DFT results

r2SCAN meta-GGA gives Mg2VO3 in I4/mmm a net magnetic moment μ of 0.00 μ_B/atom.